Calculated properties

rev-vdW-DF2 predicts that the reaction SiI2N(C(CH3)(NCH(CH3)2))(CH(CH3)2)* → SiIN(C(CH3)(NCH(CH3)2))(CH(CH3)2)* + I* on Co/Si-terminated CoSi(100) (remark: this method missed its lab check; close to its periodic image, so may depend on the cell's size) has an activation energy from the adsorbed reactant of 0.16 eV.

RPBE//rev-vdW-DF2 predicts that Mo(N(CH3)2)4* → Mo(CH3NCH2)(N(CH3)2)3* + H* on Mo(110) with 9.1 CO nm⁻² preadsorbed (cell cross-section 1.75 nm^2) has an activation energy from the adsorbed reactant of 0.52 eV.

optB88-vdW//rev-vdW-DF2 predicts that the reaction Al(CH3CH(CH2)CH3)Cl2* → AlCl2* + CH3CH(CH2)CH3* on Al-terminated D023-ZrAl3(110) (remark: the same calculation in rev-vdW-DF2 missed its lab check) has an activation energy from the adsorbed reactant of 0.49 eV and a transition-state energy relative to the gas-phase reactant of -1.63 eV.

RPBE//rev-vdW-DF2 predicts that the reaction Ir(hfac)(CO)2* → Ir(hfac)(CO)* + CO* on Ir(100) (hfac: hexafluoroacetylacetonate) (remark: the barrier may be too low, as DFT didn't follow the whole path; it probably has a faster way to split) has an activation energy from the adsorbed reactant of 0.12 eV and a transition-state energy relative to the gas-phase reactant of -0.84 eV.

optB88-vdW//rev-vdW-DF2 gives the reaction N2O* → N2* + O* on Ru(0001) precovered with 1.9 (Cp) per nm² (1.59 nm² cell) (remark: the same calculation in rev-vdW-DF2 missed its lab check on clean surfaces' barriers) an activation energy from the adsorbed reactant of 0.10 eV, an activation barrier for the back reaction starting from separately adsorbed products of 2.85 eV and a transition-state energy relative to the gas-phase reactant of -1.38 eV.

r²SCAN+rVV10//rev-vdW-DF2 gives the reaction Ni(Me-amd)2* → Ni(CH3NC(CH3)NCH2)(Me-amd)* + H* on Ni(111) (Me-amd: N,N'-dimethylacetamidinate) (remark: the same calculation in rev-vdW-DF2 missed its lab check) an activation energy from the adsorbed reactant of 0.65 eV and a transition-state energy relative to the gas-phase reactant of -3.16 eV.

RPBE//rev-vdW-DF2 gives Rh(C2H4)2(a) → Rh(C2H4)(a) + C2H4(a) on the rhodium (100) surface an activation energy from the adsorbed reactant of 0.17 eV.

optB88-vdW//rev-vdW-DF2 gives H2O* dissociation into OH* and H* on the Si-terminated (112) surface of tetragonal WSi2 with 14.5 preadsorbed O atoms per nm² (cell cross-section 1.24 nm^2) (remark: the same calculation in rev-vdW-DF2 missed its lab check on clean surfaces' barriers; the surface itself rearranges; the layer rearranges into a higher form than its reference, and a lower one may exist; the layer has a lower arrangement that the search missed; may include a further rebuilding of the surface; only an estimate, as no saddle converged) an activation energy from the adsorbed reactant of 1.58 eV.